1. amorphous Ga-Zn oxide (Ga:Zn = 1:1), O atom (of a hydroxyl; neighbours Zn at 2.05 Å (which has 4 O), Zn at 2.05 Å (4 O), Ga at 2.19 Å (5 O); H at 0.977 Å; 0.98 Å from the defect) at interstitial H (charge +1; as a hydroxyl; nearest metals Zn at 2.4 Å, Zn at 2.4 Å, Zn at 2.5 Å, Ga at 2.6 Å and Ga at 2.7 Å): HSE06 on r2SCAN geometries (remark: such values missed their lab check; a learned potential made the glass; includes a lasting rearrangement of the glass) oxygen-17 quadrupolar coupling C_Q -5.32 MHz, EFG tensor asymmetry 0.49
2. underdense amorphous InGaZnO<sub>4</sub> of density 5.24 g/cm³, O atom (bonded to 3 In and 1 Zn; 3.81 Å from the defect) at an O vacancy (charge +2; the missing O was bonded to 1 In, 1 Ga and 1 Zn; nearest metals In at 2.3 Å, Zn at 2.4 Å, Ga at 2.8 Å, In at 3.1 Å and Ga at 3.4 Å): DFT-r2SCAN (remark: such values missed their lab check; a learned potential made the glass) oxygen-17 quadrupolar coupling C_Q 3.47 MHz, EFG tensor asymmetry 0.14
3. amorphous In-Ga-Zn oxide (In:Ga:Zn = 2:1:1), O atom (bonded to 1 In and 2 Ga; 3.96 Å from the defect) at interstitial H (charge -1; as H on metal; nearest metals Ga at 1.5 Å, In at 2.3 Å, In at 2.9 Å, In at 3.1 Å and In at 3.3 Å): DFT-r2SCAN (remark: such values missed their lab check; a learned potential made the glass; usually not the lowest form at this charge; includes a lasting rearrangement of the glass) oxygen-17 quadrupolar coupling C_Q 4.08 MHz, EFG tensor asymmetry 0.48
4. amorphous multicomponent oxide with In, Ga and Zn cations in a mole ratio of 4:2:3, O atom (bonded to 2 In, 1 Ga and 1 Zn; 2.86 Å from the defect) at an O vacancy holding two H (charge +2; as one H on metal and a hydroxyl; the missing O was bonded to 1 In, 1 Ga and 2 Zn; nearest metals Ga at 1.8 Å, Zn at 2.1 Å, In at 2.5 Å, Zn at 2.9 Å and Zn at 3.5 Å): LAK on r2SCAN geometries (remark: such values missed their lab check; a learned potential made the glass; the sign means little, as η is near 1) oxygen-17 quadrupolar coupling C_Q 2.80 MHz
5. amorphous In-Zn oxide (In:Zn = 1:3), O atom (bonded to 3 In and 2 Zn; 2.60 Å from the defect) at an O vacancy holding two H (charge 0; as two H on metals; the missing O was bonded to 1 In and 3 Zn; nearest metals Zn at 2.1 Å, Zn at 2.1 Å, Zn at 2.3 Å, In at 2.3 Å and Zn at 3.2 Å): HSE06 on r2SCAN geometries (remark: such values missed their lab check; a learned potential made the glass) oxygen-17 quadrupolar coupling C_Q -1.59 MHz
6. amorphous multicomponent oxide with In, Ga and Zn cations in a mole ratio of 3:1:2, O atom (bonded to 2 In and 1 Ga; 2.86 Å from the defect) at an O vacancy holding one H (charge +1; as H on metal; the missing O was bonded to 3 In and 1 Zn; nearest metals Zn at 2.0 Å, In at 2.2 Å, In at 2.5 Å, In at 2.5 Å and In at 3.6 Å): DFT-r2SCAN (remark: such values missed their lab check; a learned potential made the glass) oxygen-17 quadrupolar coupling C_Q 5.46 MHz, EFG tensor asymmetry 0.20
7. amorphous multicomponent oxide with In, Ga and Zn cations in a mole ratio of 1:3:6, O atom (bonded to 1 Ga and 2 Zn; to 1 Ga and 3 Zn without the defect; 2.38 Å from the defect) at an O vacancy (charge 0; the missing O was bonded to 2 Ga and 2 Zn; nearest metals Ga at 1.4 Å, Ga at 1.6 Å, Zn at 2.1 Å, Zn at 2.5 Å and Zn at 3.3 Å): HSE06 on r2SCAN geometries (remark: such values missed their lab check; a learned potential made the glass) oxygen-17 quadrupolar coupling C_Q -2.08 MHz
8. amorphous multicomponent oxide with In, Ga and Zn cations in a mole ratio of 1:3:2, O atom (bonded to 2 Ga and 1 Zn at 1.82 to 2.00 Å), pristine, quenched model 3: LAK on r2SCAN geometries (remark: such values missed their lab check; a learned potential made the glass) oxygen-17 quadrupolar coupling C_Q 4.39 MHz
9. amorphous multicomponent oxide with In, Ga and Zn cations in a mole ratio of 2:1:3, O atom (bonded to 3 In and 1 Zn; 2.68 Å from the defect) at an O vacancy holding one H (charge -1; as H on metal; the missing O was bonded to 2 In and 1 Zn; nearest metals Zn at 1.8 Å, In at 2.1 Å, In at 2.3 Å, In at 3.3 Å and In at 3.4 Å): LAK on r2SCAN geometries (remark: such values missed their lab check; a learned potential made the glass; metals trap two of the electrons, and in HSE06 such forms are almost never as stable as charge +1; includes a lasting rearrangement of the glass) oxygen-17 quadrupolar coupling C_Q 1.33 MHz
10. non-crystalline In-Zn oxide of metal composition In:Zn = 1:1, O atom (bonded to 4 In at 2.11 to 2.32 Å), pristine, quenched model 3: LAK on r2SCAN geometries (remark: such values missed their lab check; a learned potential made the glass) oxygen-17 quadrupolar coupling C_Q -1.79 MHz
11. amorphous multicomponent oxide with In, Ga and Zn cations in a mole ratio of 1:1:2, O atom (bonded to 1 Ga and 3 Zn; 2.90 Å from the defect) at an O vacancy (charge +2; the missing O was bonded to 1 In, 1 Ga and 2 Zn; nearest metals Zn at 1.7 Å, In at 2.3 Å, Ga at 2.5 Å, Zn at 3.1 Å and Zn at 3.3 Å): DFT-r2SCAN (remark: such values missed their lab check; a learned potential made the glass; includes a lasting rearrangement of the glass) oxygen-17 quadrupolar coupling C_Q 2.71 MHz, EFG tensor asymmetry 0.72
12. non-crystalline Ga-Zn oxide of metal composition Ga:Zn = 2:1, O atom (bonded to 1 Ga and 2 Zn at 1.81 to 2.06 Å), pristine, quenched model 2: LAK on r2SCAN geometries (remark: such values missed their lab check; a learned potential made the glass) oxygen-17 quadrupolar coupling C_Q 4.75 MHz
13. amorphous multicomponent oxide with In, Ga and Zn cations in a mole ratio of 1:4:1, O atom (bonded to 3 Ga; 3.56 Å from the defect) at an O vacancy holding one H (charge +1; as H on metal; the missing O was bonded to 3 Ga; nearest metals Ga at 1.8 Å, Ga at 2.0 Å, Ga at 2.1 Å, Ga at 2.8 Å and Ga at 3.4 Å): LAK on r2SCAN geometries (remark: such values missed their lab check; a learned potential made the glass) oxygen-17 quadrupolar coupling C_Q 5.37 MHz
14. non-crystalline In-Ga oxide of metal composition In:Ga = 3:1, O atom (bonded to 1 In and 2 Ga; 2.83 Å from the defect) at an O vacancy holding one H (charge +1; as H on metal; the missing O was bonded to 2 In and 2 Ga; nearest metals Ga at 2.0 Å, In at 2.1 Å, Ga at 2.3 Å, In at 2.7 Å and Ga at 3.3 Å): LAK on r2SCAN geometries (remark: such values missed their lab check; a learned potential made the glass) oxygen-17 quadrupolar coupling C_Q 4.50 MHz
15. amorphous In-Ga-Zn oxide (In:Ga:Zn = 1:1:4), O atom (bonded to 2 In and 1 Zn at 1.90 to 2.12 Å), defect-free, quenched sample 2: LAK on r2SCAN geometries (remark: such values missed their lab check; a learned potential made the glass) oxygen-17 quadrupolar coupling C_Q 4.02 MHz
16. non-crystalline In-Ga oxide of metal composition In:Ga = 2:1, O atom (bonded to 2 In and 1 Ga at 1.84 to 2.15 Å), pristine, quenched model 1: HSE06 on r2SCAN geometries (remark: such values missed their lab check; a learned potential made the glass) oxygen-17 quadrupolar coupling C_Q 3.59 MHz
17. amorphous Ga2O3, O atom (bonded to 3 Ga at 1.81 to 1.97 Å), defect-free, quenched sample 3: HSE06 on r2SCAN geometries (remark: such values missed their lab check; a learned potential made the glass) oxygen-17 quadrupolar coupling C_Q 5.52 MHz
18. amorphous multicomponent oxide with In, Ga and Zn cations in a mole ratio of 10:1:1, O atom (bonded to 4 In at 2.16 to 2.29 Å), pristine, quenched model 3: HSE06 on r2SCAN geometries (remark: such values missed their lab check; a learned potential made the glass) oxygen-17 quadrupolar coupling C_Q -2.54 MHz